Formula, Symmetry, Case, Theory, Calculated band-gap energy [eV]
orthorhombic MoHfO5, Pmn2_1, -, PBE0@PBE, 3.17
orthorhombic SnHfO4, Cmmm, -, rSCAN, 2.97
TiGe, P63/mmc, "(0001) surface, 7.6 Å film", DFT (r2SCAN), 0.35
trigonal ordered Sn0.25Si0.75, P3m1, -, PW91, 0.00